We ran PBEsol on a tin adatom on tungsten (211) and found that its nearest-neighbor W distance at the saddle point of the minimum-barrier hop is 2.82 Å, its adatom height at the transition state of the easiest hop, relative to the clean surface's outermost atom is 1.63 Å, its QTAIM (Bader) charge at the saddle point of the lowest-barrier hop is -0.04 e and its adatom spin moment magnitude (Hirshfeld) at the lowest-barrier hopping saddle point is 0.00 Bohr magnetons.